Relaxed structures from a DFT study of the reaction N-WF3(NH2)2* + NH3 → N-WF2(NH2)3* + HF (co-reactant's ligand exchange; following N-H* + WF6 → N-WF5* + HF and then N-WF5* + NH3 → N-WF4(NH2)* + HF and then N-WF4(NH2)* + NH3 → N-WF3(NH2)2* + HF; the grafted W is bonded to one N of the surface; one surface proton has also moved) on β-Si3N4(0001) with 6.0 NH2 and 6.0 NH per nm²

They can include metastable forms, forms that only their symmetry keeps from distorting, and reference structures, such as a clean host or a free molecule. Many lattices were held, and may come from another functional. Learned potentials proposed many of the starting structures, and made any amorphous part.

A slab (3 F, 48 H, 71 N, 45 Si and 1 W atoms), relaxed in r2SCAN+rVV10 with the first 60 atoms held:
168
Lattice="13.1581 0 0 -6.5791 11.3953 0 0 0 27.5" pbc="T T F"
H 10.907 0.976 6
H 6.859 1.361 6
H 1.971 1.461 6
H 4.328 4.775 6
H 0.28 5.159 6
H 8.55 5.26 6
H -2.251 8.573 6
H 6.859 8.958 6
H 1.971 9.058 6
H 4.546 1.866 6.36
H -0.657 2.727 6.36
H 9.268 3.005 6.359
H -2.033 5.664 6.36
H 5.922 6.525 6.36
H 2.69 6.803 6.359
H 4.546 9.463 6.36
H -0.657 10.323 6.36
H -3.89 10.602 6.359
N 8.772 0 7.197
Si 10.487 0.212 7.197
Si 7.731 1.378 7.197
Si 1.52 2.207 7.197
N -0.203 2.392 7.197
N 4.609 2.426 7.197
N 8.752 2.779 7.197
N 2.193 3.798 7.197
Si 3.908 4.011 7.197
Si 1.152 5.177 7.197
Si 8.099 6.006 7.197
N -1.97 6.225 7.197
N 6.376 6.19 7.197
N 2.173 6.577 7.197
N -4.386 7.597 7.197
Si -2.672 7.809 7.197
Si 7.731 8.975 7.197
Si 1.52 9.804 7.197
N -0.203 9.989 7.197
N 4.609 10.023 7.197
N -4.406 10.375 7.197
N 4.386 0 8.649
N 10.985 1.02 8.649
N 1.97 1.372 8.649
N 6.782 1.406 8.649
Si 5.059 1.591 8.649
Si -1.152 2.42 8.649
Si 9.251 3.586 8.649
N -2.193 3.798 8.649
N 4.406 4.818 8.649
N 0.203 5.205 8.649
N 8.549 5.171 8.649
Si -1.52 5.39 8.649
Si 5.427 6.218 8.649
Si 2.672 7.384 8.649
N 4.386 7.597 8.649
N -2.173 8.617 8.649
N 1.97 8.969 8.649
N 6.782 9.003 8.649
Si 5.059 9.188 8.649
Si -1.152 10.017 8.649
Si -3.908 11.183 8.649
Si 10.495 0.2 10.101
Si 7.742 1.388 10.101
Si 1.504 2.205 10.101
N -0.221 2.397 10.096
N 4.619 2.418 10.093
N 8.759 2.793 10.094
N 2.187 3.799 10.121
Si 3.909 4 10.105
Si 1.152 5.18 10.098
Si 8.088 6.01 10.101
N -1.964 6.213 10.091
N 6.36 6.185 10.096
N 2.186 6.583 10.1
N -4.385 7.598 10.119
Si -2.668 7.801 10.102
Si 7.74 8.988 10.108
Si 1.5 9.808 10.102
N -0.219 9.983 10.097
N 4.617 10.008 10.098
N -4.397 10.39 10.093
N 2.195 11.39 10.126
N 1.962 1.381 11.549
N 6.8 1.411 11.548
Si 5.083 1.576 11.545
Si 2.708 7.439 11.498
N 10.985 1.006 11.551
Si -1.168 2.408 11.558
Si 9.234 3.61 11.556
N 4.375 4.817 11.565
N 0.208 5.238 11.555
N 8.525 5.185 11.557
Si -1.527 5.391 11.555
Si 5.419 6.197 11.555
N 4.4 7.602 11.632
N -2.166 8.595 11.556
N 1.939 8.964 11.568
N 6.808 9.016 11.564
Si 5.099 9.199 11.563
Si -1.161 9.997 11.564
Si -3.907 11.2 11.555
N -2.186 11.389 11.638
N 10.958 3.8 11.65
N -0.141 2.431 12.925
N 4.595 2.443 12.921
N 8.725 2.745 12.936
N 6.408 6.212 12.94
N -2.04 6.252 12.935
N -0.152 10.006 12.948
N 4.56 10.064 12.928
N -4.405 10.345 12.937
Si 10.472 0.235 13.021
Si 7.709 1.373 13.025
Si 1.554 2.204 13.019
Si 3.927 3.995 13.047
Si 1.097 5.081 13.018
Si 8.103 6.02 13.026
N 2.194 6.549 12.987
Si -2.701 7.832 13.023
Si 1.543 9.827 13.04
N 2.208 3.807 13.135
Si 7.729 8.986 13.059
N 8.77 0.018 13.157
N 8.757 7.603 13.152
H 3.045 6.351 13.541
H 9.461 2.751 13.639
H -2.482 5.622 13.608
H 1.751 7.266 13.595
H -3.67 10.333 13.644
H -0.513 10.664 13.64
H 4.252 1.82 13.651
H -0.504 3.043 13.655
H 5.935 6.68 13.711
H 4.431 9.45 13.73
N 10.914 1.113 14.427
N 6.739 1.279 14.443
N 2.117 1.418 14.435
N 0.132 5.135 14.418
N 8.661 5.201 14.438
H -0.61 5.824 14.418
N -2.264 8.726 14.426
N 2.017 8.947 14.444
N 4.36 4.738 14.502
N 6.899 9.139 14.545
H 1.819 0.477 14.647
H 11.863 1.378 14.638
H 8.303 4.273 14.618
H -1.287 8.886 14.621
H 6.373 10 14.638
H 6.113 2.035 14.679
H 5.3 5.05 14.682
H 6.318 8.401 14.927
F 4.378 7.611 15.005
H 3.698 5.165 15.139
H 10.284 1.202 15.208
H 7.201 0.903 15.261
H 2.181 1.995 15.263
H 0.687 5.214 15.266
H 8.641 5.767 15.277
H -2.797 8.518 15.259
H 3.988 10.702 15.667
F 2.353 6.402 15.755
W 2.752 8.332 15.96
N 3.767 9.964 16.322
H 0.231 8.839 16.724
N 1.144 8.562 17.046
H 4.392 9.962 17.117
F 3.568 7.808 17.646
H 1.142 8.283 18.017

A slab (3 F, 51 H, 72 N, 45 Si and 1 W atoms), relaxed in r2SCAN+rVV10 with the first 60 atoms held:
172
Lattice="13.1581 0 0 -6.5791 11.3953 0 0 0 27.5" pbc="T T F"
H 10.907 0.976 6
H 6.859 1.361 6
H 1.971 1.461 6
H 4.328 4.775 6
H 0.28 5.159 6
H 8.55 5.26 6
H -2.251 8.573 6
H 6.859 8.958 6
H 1.971 9.058 6
H 4.546 1.866 6.36
H -0.657 2.727 6.36
H 9.268 3.005 6.359
H -2.033 5.664 6.36
H 5.922 6.525 6.36
H 2.69 6.803 6.359
H 4.546 9.463 6.36
H -0.657 10.323 6.36
H -3.89 10.602 6.359
N 8.772 0 7.197
Si 10.487 0.212 7.197
Si 7.731 1.378 7.197
Si 1.52 2.207 7.197
N -0.203 2.392 7.197
N 4.609 2.426 7.197
N 8.752 2.779 7.197
N 2.193 3.798 7.197
Si 3.908 4.011 7.197
Si 1.152 5.177 7.197
Si 8.099 6.006 7.197
N -1.97 6.225 7.197
N 6.376 6.19 7.197
N 2.173 6.577 7.197
N -4.386 7.597 7.197
Si -2.672 7.809 7.197
Si 7.731 8.975 7.197
Si 1.52 9.804 7.197
N -0.203 9.989 7.197
N 4.609 10.023 7.197
N -4.406 10.375 7.197
N 4.386 0 8.649
N 10.985 1.02 8.649
N 1.97 1.372 8.649
N 6.782 1.406 8.649
Si 5.059 1.591 8.649
Si -1.152 2.42 8.649
Si 9.251 3.586 8.649
N -2.193 3.798 8.649
N 4.406 4.818 8.649
N 0.203 5.205 8.649
N 8.549 5.171 8.649
Si -1.52 5.39 8.649
Si 5.427 6.218 8.649
Si 2.672 7.384 8.649
N 4.386 7.597 8.649
N -2.173 8.617 8.649
N 1.97 8.969 8.649
N 6.782 9.003 8.649
Si 5.059 9.188 8.649
Si -1.152 10.017 8.649
Si -3.908 11.183 8.649
Si 10.496 0.2 10.105
Si 7.739 1.388 10.103
Si 1.504 2.207 10.101
N -0.221 2.396 10.096
N 4.619 2.417 10.095
N 8.762 2.789 10.093
N 2.188 3.8 10.125
Si 3.911 3.999 10.102
Si 1.153 5.182 10.099
Si 8.09 6.007 10.101
N -1.964 6.213 10.091
N 6.364 6.184 10.089
N 2.19 6.579 10.095
N -4.387 7.599 10.128
Si -2.667 7.801 10.103
Si 7.74 8.991 10.105
Si 1.5 9.808 10.104
N -0.221 9.99 10.095
N 4.617 10.007 10.098
N -4.401 10.395 10.097
N 2.196 11.391 10.132
Si 2.705 7.432 11.498
N 4.382 0.005 11.646
N 10.999 0.994 11.563
N 1.954 1.389 11.557
N 6.798 1.412 11.551
Si 5.082 1.587 11.556
Si -1.164 2.408 11.561
Si 9.241 3.595 11.56
N 10.963 3.798 11.648
N 4.39 4.817 11.555
N 0.211 5.249 11.559
N 8.535 5.173 11.553
Si -1.522 5.39 11.554
Si 5.43 6.196 11.55
N 4.404 7.595 11.633
N -2.169 8.602 11.554
N 1.935 8.958 11.559
N 6.802 9.023 11.559
Si 5.09 9.189 11.56
Si -1.169 10.01 11.559
Si -3.916 11.207 11.563
N -0.141 2.455 12.93
N 4.586 2.466 12.93
N 8.748 2.71 12.934
N 6.43 6.223 12.928
N -2.036 6.252 12.936
N -0.167 10.015 12.937
N 4.549 10.03 12.939
N -4.419 10.341 12.946
Si 10.478 0.215 13.027
Si 7.714 1.35 13.027
Si 1.553 2.232 13.019
Si 3.923 4.024 13.04
Si 1.11 5.132 13.024
Si 8.123 6.014 13.015
N 2.215 6.565 12.982
Si -2.684 7.838 13.026
Si 7.721 8.97 13.035
N 2.208 3.834 13.143
Si 1.519 9.781 13.051
N -4.387 7.605 13.172
N 2.191 11.376 13.165
H 3.075 6.305 13.492
H 9.489 2.678 13.637
H -2.498 5.623 13.599
H 6.096 6.915 13.602
H -3.671 10.313 13.639
H -0.522 10.663 13.64
H 4.237 1.841 13.656
H -0.509 3.068 13.657
H 1.894 7.35 13.656
H 4.248 9.405 13.686
N 10.946 1.106 14.426
N 6.726 1.28 14.426
N 2.115 1.433 14.432
N 0.154 5.191 14.436
N 8.689 5.178 14.413
H -0.623 5.84 14.385
N -2.257 8.732 14.43
N 1.938 8.819 14.399
N 6.732 8.862 14.432
H 11.934 1.312 14.499
N 4.36 4.862 14.452
H 1.789 0.495 14.619
H 8.37 4.23 14.56
H 5.294 5.225 14.558
H -1.295 8.953 14.648
H 6.104 2.04 14.654
H 6.037 9.551 14.675
H 3.697 5.287 15.092
H 7.079 0.801 15.246
H 2.237 11.165 15.231
H 10.614 0.699 15.295
H 2.128 2.001 15.269
H 0.726 5.378 15.257
H 8.658 5.712 15.272
H -2.774 8.503 15.268
H 7.151 8.462 15.26
F 2.46 6.667 15.642
H -0.256 7.529 15.96
N 2.151 10.652 16.097
W 2.137 8.687 16.218
F 4.071 8.622 16.361
N 0.265 8.16 16.553
H 2.177 11.199 16.946
H -0.113 8.198 17.49
H 2.773 6.229 17.688
N 2.677 7.176 18.031
F 1.875 9.44 18.053
H 3.57 7.509 18.378
H 2.002 7.233 18.784

A slab (3 F, 51 H, 72 N, 45 Si and 1 W atoms), relaxed in r2SCAN+rVV10 with the first 60 atoms held:
172
Lattice="13.1581 0 0 -6.5791 11.3953 0 0 0 27.5" pbc="T T F"
H 10.907 0.976 6
H 6.859 1.361 6
H 1.971 1.461 6
H 4.328 4.775 6
H 0.28 5.159 6
H 8.55 5.26 6
H -2.251 8.573 6
H 6.859 8.958 6
H 1.971 9.058 6
H 4.546 1.866 6.36
H -0.657 2.727 6.36
H 9.268 3.005 6.359
H -2.033 5.664 6.36
H 5.922 6.525 6.36
H 2.69 6.803 6.359
H 4.546 9.463 6.36
H -0.657 10.323 6.36
H -3.89 10.602 6.359
N 8.772 0 7.197
Si 10.487 0.212 7.197
Si 7.731 1.378 7.197
Si 1.52 2.207 7.197
N -0.203 2.392 7.197
N 4.609 2.426 7.197
N 8.752 2.779 7.197
N 2.193 3.798 7.197
Si 3.908 4.011 7.197
Si 1.152 5.177 7.197
Si 8.099 6.006 7.197
N -1.97 6.225 7.197
N 6.376 6.19 7.197
N 2.173 6.577 7.197
N -4.386 7.597 7.197
Si -2.672 7.809 7.197
Si 7.731 8.975 7.197
Si 1.52 9.804 7.197
N -0.203 9.989 7.197
N 4.609 10.023 7.197
N -4.406 10.375 7.197
N 4.386 0 8.649
N 10.985 1.02 8.649
N 1.97 1.372 8.649
N 6.782 1.406 8.649
Si 5.059 1.591 8.649
Si -1.152 2.42 8.649
Si 9.251 3.586 8.649
N -2.193 3.798 8.649
N 4.406 4.818 8.649
N 0.203 5.205 8.649
N 8.549 5.171 8.649
Si -1.52 5.39 8.649
Si 5.427 6.218 8.649
Si 2.672 7.384 8.649
N 4.386 7.597 8.649
N -2.173 8.617 8.649
N 1.97 8.969 8.649
N 6.782 9.003 8.649
Si 5.059 9.188 8.649
Si -1.152 10.017 8.649
Si -3.908 11.183 8.649
Si 10.494 0.202 10.106
Si 7.738 1.392 10.104
Si 1.504 2.206 10.1
N -0.221 2.395 10.095
N 4.617 2.416 10.094
N 8.762 2.791 10.094
N 2.187 3.799 10.11
Si 3.907 3.997 10.094
Si 1.153 5.18 10.098
Si 8.092 6.009 10.101
N -1.967 6.215 10.089
N 6.366 6.19 10.089
N 2.189 6.582 10.103
N -4.386 7.601 10.127
Si -2.667 7.803 10.104
Si 7.74 8.99 10.106
Si 1.5 9.808 10.098
N -0.22 9.988 10.097
N 4.615 10.007 10.1
N -4.397 10.392 10.098
N 2.193 11.391 10.134
N 4.385 4.827 11.535
N 0.205 5.248 11.549
Si 2.708 7.427 11.511
N 10.99 1.004 11.56
N 1.955 1.382 11.552
N 6.795 1.422 11.551
Si 5.077 1.592 11.56
Si -1.164 2.411 11.558
Si 9.243 3.602 11.56
N -2.195 3.801 11.646
N 8.538 5.179 11.551
Si -1.524 5.394 11.554
Si 5.434 6.197 11.55
N 4.403 7.594 11.646
N -2.168 8.603 11.558
N 1.944 8.959 11.559
N 6.801 9.018 11.561
Si 5.089 9.192 11.564
Si -1.168 10.008 11.561
Si -3.917 11.203 11.565
N 4.385 0.004 11.655
N -0.149 2.437 12.93
N 4.576 2.475 12.932
N 8.742 2.733 12.941
N 6.429 6.198 12.932
N -2.022 6.258 12.937
N -0.153 10.01 12.94
N 4.546 10.045 12.932
Si 10.486 0.231 13.033
Si 7.707 1.376 13.03
Si 1.548 2.225 13.013
Si 3.904 4.035 13.003
Si 1.076 5.099 13.026
Si 8.125 6.01 13.019
N 2.189 6.56 13.012
Si -2.683 7.835 13.029
Si 7.72 8.969 13.039
Si 1.539 9.829 13.012
N -4.427 10.345 12.951
N 2.196 3.825 13.073
N 8.772 0.015 13.164
N -4.386 7.604 13.171
H 4.168 1.855 13.635
H 9.479 2.704 13.647
H -2.449 5.626 13.618
H 3.046 6.264 13.551
H 6.079 6.864 13.622
H 1.783 7.278 13.637
H -0.498 10.684 13.626
H -0.498 3.071 13.65
H 4.355 9.454 13.737
H -3.69 10.333 13.656
N 10.955 1.101 14.442
N 6.697 1.295 14.408
N 2.132 1.484 14.447
N 4.22 5.003 14.376
N 0.17 5.104 14.449
N 8.695 5.188 14.423
N -2.25 8.73 14.433
N 6.736 8.848 14.442
N 2.007 8.984 14.448
H 11.937 1.344 14.486
H 6.026 2.025 14.588
H 8.366 4.247 14.594
H 5.177 5.175 14.645
H -0.588 5.758 14.568
H -1.285 8.964 14.621
H 1.8 0.563 14.694
H 6.074 9.555 14.727
H 7.007 0.827 15.25
H 2.14 2.11 15.248
H 3.576 4.805 15.169
H 10.688 0.634 15.304
H 0.783 4.968 15.279
H 8.694 5.737 15.272
H -2.747 8.497 15.281
H 7.195 8.461 15.255
H 8.741 0.156 15.493
F 4.258 9.331 16.041
H 0.086 7.583 16.058
F 2.215 4.804 16.177
W 2.319 9.029 16.204
H 4.185 7.054 16.29
N 2.02 10.967 16.308
H 2.747 6.165 16.492
N 3.256 7.09 16.7
N 0.627 8.169 16.681
H 8.775 0.05 17.182
H 3.387 7.14 17.708
H 0.436 7.948 17.65
F 2.448 9.271 18.147

A slab (3 F, 51 H, 72 N, 45 Si and 1 W atoms), relaxed in r2SCAN+rVV10 with the first 60 atoms held:
172
Lattice="13.1581 0 0 -6.5791 11.3953 0 0 0 27.5" pbc="T T F"
H 10.907 0.976 6
H 6.859 1.361 6
H 1.971 1.461 6
H 4.328 4.775 6
H 0.28 5.159 6
H 8.55 5.26 6
H -2.251 8.573 6
H 6.859 8.958 6
H 1.971 9.058 6
H 4.546 1.866 6.36
H -0.657 2.727 6.36
H 9.268 3.005 6.359
H -2.033 5.664 6.36
H 5.922 6.525 6.36
H 2.69 6.803 6.359
H 4.546 9.463 6.36
H -0.657 10.323 6.36
H -3.89 10.602 6.359
N 8.772 0 7.197
Si 10.487 0.212 7.197
Si 7.731 1.378 7.197
Si 1.52 2.207 7.197
N -0.203 2.392 7.197
N 4.609 2.426 7.197
N 8.752 2.779 7.197
N 2.193 3.798 7.197
Si 3.908 4.011 7.197
Si 1.152 5.177 7.197
Si 8.099 6.006 7.197
N -1.97 6.225 7.197
N 6.376 6.19 7.197
N 2.173 6.577 7.197
N -4.386 7.597 7.197
Si -2.672 7.809 7.197
Si 7.731 8.975 7.197
Si 1.52 9.804 7.197
N -0.203 9.989 7.197
N 4.609 10.023 7.197
N -4.406 10.375 7.197
N 4.386 0 8.649
N 10.985 1.02 8.649
N 1.97 1.372 8.649
N 6.782 1.406 8.649
Si 5.059 1.591 8.649
Si -1.152 2.42 8.649
Si 9.251 3.586 8.649
N -2.193 3.798 8.649
N 4.406 4.818 8.649
N 0.203 5.205 8.649
N 8.549 5.171 8.649
Si -1.52 5.39 8.649
Si 5.427 6.218 8.649
Si 2.672 7.384 8.649
N 4.386 7.597 8.649
N -2.173 8.617 8.649
N 1.97 8.969 8.649
N 6.782 9.003 8.649
Si 5.059 9.188 8.649
Si -1.152 10.017 8.649
Si -3.908 11.183 8.649
Si 10.493 0.203 10.104
Si 7.739 1.389 10.103
Si 1.504 2.207 10.101
N -0.219 2.399 10.094
N 4.615 2.415 10.094
N 8.762 2.791 10.094
N 2.187 3.799 10.114
Si 3.908 3.997 10.095
Si 1.153 5.181 10.101
Si 8.092 6.008 10.101
N -1.964 6.215 10.091
N 6.365 6.19 10.089
N 2.191 6.581 10.103
N -4.385 7.6 10.129
Si -2.666 7.802 10.104
Si 7.74 8.99 10.105
Si 1.5 9.807 10.1
N -0.222 9.986 10.097
N 4.615 10.007 10.099
N -4.4 10.393 10.098
N 2.194 11.39 10.122
N 6.795 1.418 11.548
N 4.388 4.822 11.538
Si 5.432 6.197 11.55
Si 2.704 7.428 11.512
N 4.381 0.005 11.649
N 10.993 1.005 11.553
N 1.955 1.384 11.553
Si 5.081 1.589 11.558
Si -1.162 2.41 11.558
Si 9.244 3.599 11.56
N -2.193 3.801 11.645
N 0.21 5.249 11.557
N 8.54 5.179 11.552
Si -1.521 5.393 11.556
N 4.402 7.596 11.65
N -2.17 8.603 11.558
N 1.938 8.956 11.562
N 6.799 9.016 11.559
Si 5.086 9.194 11.564
Si -1.17 10.011 11.56
Si -3.919 11.205 11.564
N -0.146 2.437 12.93
N 4.591 2.469 12.936
N 8.74 2.733 12.94
N 6.432 6.204 12.927
N -2.029 6.256 12.938
N -0.165 10.023 12.941
N 4.557 10.056 12.935
N -4.43 10.343 12.949
Si 10.474 0.238 13.024
Si 7.713 1.368 13.026
Si 1.55 2.225 13.015
Si 3.916 4.025 13.008
Si 1.087 5.104 13.034
Si 8.126 6.007 13.02
N 2.202 6.56 13.017
Si -2.687 7.835 13.027
Si 7.716 8.967 13.033
Si 1.528 9.828 13.02
N 8.772 0.007 13.12
N 2.205 3.825 13.095
N -4.391 7.604 13.179
H 3.065 6.258 13.533
H 9.484 2.686 13.64
H -2.464 5.623 13.614
H 6.078 6.856 13.626
H 1.826 7.301 13.65
H -3.687 10.323 13.649
H -0.481 10.736 13.605
H 4.214 1.848 13.653
H -0.506 3.051 13.661
H 4.325 9.461 13.725
N 10.905 1.129 14.431
N 6.74 1.239 14.427
N 2.13 1.463 14.442
N 4.265 4.988 14.374
N 8.694 5.185 14.423
N -2.25 8.737 14.425
N 6.714 8.871 14.443
H 11.89 1.33 14.545
N 0.171 5.119 14.455
H -0.599 5.767 14.528
N 1.933 8.968 14.452
H 8.388 4.234 14.582
H 5.228 5.139 14.636
H -1.298 9.046 14.56
H 1.794 0.537 14.666
H 6.112 1.981 14.695
H 6.12 9.654 14.687
H 7.188 0.779 15.221
H 3.615 4.871 15.173
H 10.555 0.674 15.269
H 2.135 2.067 15.256
H 0.79 5.092 15.286
H 8.688 5.725 15.278
H -2.712 8.504 15.293
H 7.213 8.554 15.265
H 4.191 7.362 15.578
H -0.081 7.668 15.918
F 2.286 5.16 16.187
W 2.15 9.083 16.233
F 3.88 10.004 16.203
H 2.944 6.426 16.3
N 3.491 7.378 16.316
N 0.545 8.076 16.602
N 1.49 10.918 16.668
H 8.784 0.151 17.018
H 3.972 7.455 17.208
H 0.688 10.972 17.286
H 0.347 7.752 17.542
F 2.402 8.763 18.17

A slab (3 F, 51 H, 72 N, 45 Si and 1 W atoms), relaxed in r2SCAN+rVV10 with the first 60 atoms held:
172
Lattice="13.1581 0 0 -6.5791 11.3953 0 0 0 27.5" pbc="T T F"
H 10.907 0.976 6
H 6.859 1.361 6
H 1.971 1.461 6
H 4.328 4.775 6
H 0.28 5.159 6
H 8.55 5.26 6
H -2.251 8.573 6
H 6.859 8.958 6
H 1.971 9.058 6
H 4.546 1.866 6.36
H -0.657 2.727 6.36
H 9.268 3.005 6.359
H -2.033 5.664 6.36
H 5.922 6.525 6.36
H 2.69 6.803 6.359
H 4.546 9.463 6.36
H -0.657 10.323 6.36
H -3.89 10.602 6.359
N 8.772 0 7.197
Si 10.487 0.212 7.197
Si 7.731 1.378 7.197
Si 1.52 2.207 7.197
N -0.203 2.392 7.197
N 4.609 2.426 7.197
N 8.752 2.779 7.197
N 2.193 3.798 7.197
Si 3.908 4.011 7.197
Si 1.152 5.177 7.197
Si 8.099 6.006 7.197
N -1.97 6.225 7.197
N 6.376 6.19 7.197
N 2.173 6.577 7.197
N -4.386 7.597 7.197
Si -2.672 7.809 7.197
Si 7.731 8.975 7.197
Si 1.52 9.804 7.197
N -0.203 9.989 7.197
N 4.609 10.023 7.197
N -4.406 10.375 7.197
N 4.386 0 8.649
N 10.985 1.02 8.649
N 1.97 1.372 8.649
N 6.782 1.406 8.649
Si 5.059 1.591 8.649
Si -1.152 2.42 8.649
Si 9.251 3.586 8.649
N -2.193 3.798 8.649
N 4.406 4.818 8.649
N 0.203 5.205 8.649
N 8.549 5.171 8.649
Si -1.52 5.39 8.649
Si 5.427 6.218 8.649
Si 2.672 7.384 8.649
N 4.386 7.597 8.649
N -2.173 8.617 8.649
N 1.97 8.969 8.649
N 6.782 9.003 8.649
Si 5.059 9.188 8.649
Si -1.152 10.017 8.649
Si -3.908 11.183 8.649
Si 10.493 0.201 10.103
Si 7.737 1.39 10.105
Si 1.506 2.207 10.099
N -0.217 2.397 10.091
N 4.62 2.418 10.098
N 8.759 2.791 10.094
N 2.189 3.799 10.111
Si 3.91 3.999 10.098
Si 1.154 5.179 10.095
Si 8.091 6.008 10.102
N -1.968 6.215 10.089
N 6.364 6.192 10.092
N 2.191 6.581 10.103
N -4.386 7.6 10.129
Si -2.667 7.803 10.103
Si 7.74 8.99 10.105
Si 1.5 9.808 10.099
N -0.221 9.987 10.097
N 4.614 10.005 10.101
N -4.396 10.39 10.097
N 2.192 11.39 10.125
N 10.993 1.002 11.549
N 1.963 1.382 11.547
N 4.386 4.826 11.543
N 0.204 5.243 11.541
Si -1.525 5.388 11.55
Si 2.703 7.426 11.513
N 6.797 1.419 11.556
Si 5.081 1.597 11.566
Si -1.162 2.406 11.554
Si 9.243 3.6 11.56
N 10.964 3.797 11.642
N 8.537 5.178 11.553
Si 5.432 6.2 11.555
N -2.168 8.604 11.558
N 1.939 8.957 11.562
N 6.801 9.018 11.561
Si 5.089 9.197 11.568
Si -1.168 10.011 11.561
Si -3.913 11.204 11.562
N 4.387 0.009 11.656
N 4.399 7.598 11.657
N -0.141 2.428 12.919
N 8.745 2.735 12.944
N 6.428 6.203 12.936
N -2.027 6.252 12.931
N -0.158 10.022 12.941
N 4.561 10.06 12.941
N -4.42 10.344 12.947
Si 10.485 0.246 13.03
Si 7.723 1.369 13.028
Si 1.553 2.219 13.009
N 4.601 2.48 12.952
Si 3.911 4.037 13.018
Si 1.075 5.084 13.014
Si 8.124 6.008 13.022
N 2.176 6.555 13.013
Si -2.685 7.83 13.024
Si 7.723 8.971 13.036
Si 1.535 9.833 13.013
N 8.779 0.008 13.134
N 2.203 3.819 13.077
N -4.388 7.604 13.176
H 3.033 6.261 13.549
H 9.506 2.673 13.626
H -0.499 3.048 13.646
H -2.465 5.62 13.606
H 6.075 6.859 13.632
H 1.771 7.28 13.636
H -0.488 10.721 13.611
H 4.199 1.859 13.656
H 4.333 9.452 13.723
H -3.688 10.34 13.657
N 6.751 1.245 14.444
N 10.908 1.179 14.404
N 2.137 1.474 14.443
N 4.214 5.017 14.391
N 0.141 5.052 14.42
N 8.701 5.187 14.423
N -2.226 8.715 14.431
N 6.732 8.876 14.44
H 11.891 1.379 14.533
H -0.611 5.712 14.544
N 1.947 8.968 14.455
H 8.408 4.232 14.573
H -1.24 8.893 14.571
H 1.794 0.557 14.69
H 6.113 1.994 14.673
H 5.171 5.174 14.674
H 6.116 9.634 14.698
H 2.147 2.098 15.245
H 0.749 4.903 15.246
H 3.548 4.877 15.183
H 10.514 0.791 15.257
H 7.252 0.916 15.264
H 8.679 5.722 15.281
H -2.68 8.433 15.29
H 7.175 8.487 15.261
H 4.014 7.086 15.578
H -0.168 10.248 16.015
F 2.2 4.923 16.162
W 2.268 9.021 16.211
F 3.344 10.6 16.208
H 0.18 7.211 16.345
N 3.797 7.778 16.289
H 1.598 6.278 16.501
N 1.12 7.209 16.729
N 0.573 9.983 16.651
H 4.117 7.449 17.193
H 0.302 10.145 17.613
H 1.025 7.258 17.741
F 2.448 9.068 18.165
